At the transition-state theory on optB88-vdW//r2SCAN+rVV10 level, the reaction O-H* + MoOCl4 → O-MoOCl3* + HCl on SiC (4H polytype, (0001) surface, one OH bound to each top Si) (0.98 nm² supercell, gas pressure 10 Pa) (remark: not checked against measurements; on the hexagonally stacked one of this polytype's two terraces) shows an Ea for desorption of the gaseous product (Arrhenius, 250 °C) of 0.24 eV and a decadic logarithm of the rate constant for release of the gaseous product from the surface in s⁻¹ at 250 °C of 12.4. According to PBEsol (partly with r2SCAN force constants) + T-matrix and Boltzmann transport, Cr at the B position in zincblende BP (1×10^20 uncharged defects per cm³, each with 3 unpaired electrons) (remark: the same calculation in r2SCAN missed its lab check; leaves out scattering by the defect's spin or reorientation; rough, as its electronic state depends on the k-points; sensitive to a small gap between the defect's levels) has a κ_lat at room temperature with boundary scattering (L = 20 nm) of 23.8 W/m-K, a κ_lat at room temperature with boundary scattering (L = 100 nm) of 47.2 W/m-K and a κ_lat at room temperature with boundary scattering (L = 1000 nm) of 66.7 W/m-K. At the B2GP-PLYP-D3(BJ)//ωB97X-D3(BJ) level, the BI + Br⁺ + 2e⁻ channel in the electron ionization of gas-phase BBrI (remark: not checked against measurements) shows a thermodynamic threshold energy at 0 K of 14.70 eV. At the DFT-r2SCAN level, an extra Co atom in hydrogenated amorphous silicon nitride (SiN:H) with 20% H (charge 0, mean over cells) (remark: the glass is a bond-switching model) shows a Co Bader charge, initial configuration of migration of 0.20 e, a total spin moment at the initial state (IS) of the hop of 1 μ_B, a Co nearest-neighbor distance before migration of 1.55 Å and an E_strain(IS) of the amorphous host, migration of 2.98 eV. At the ωB97M(2)//PBE0-D3(BJ) level, the gas-phase reaction SiMe3(NEtMe) → SiHMe3 + MeN=CHMe (remark: not checked against measurements) shows a ΔH^‡(298 K), single step of 326.8 kJ mol⁻¹. According to optB88-vdW//rev-vdW-DF2, the reaction HCl* + O* → OH* + Cl* on Al/Ni-terminated NiAl(110) (remark: not checked against measurements) has a ΔE_rxn (species adsorbed separately) of -0.67 eV. According to scalar-relativistic ωB97M-V, an isolated neutral Si–Cl atom pair (spin treatment: unrestricted, state: lowest found) (remark: unlike r2SCAN's) has a net number of unpaired spins at a separation of 0.5 Å of 1. At the r2SCAN+rVV10 level, TaF5 adsorbed on bare W(110) (coverage 0.88 per nm², intact) (remark: at best metastable, as a reacted form is lower in r2SCAN+rVV10) shows a Bader net charge on the adsorbed molecule or its fragments of -1.02 e and an adsorbate-induced work-function shift, Δφ of 0.57 eV.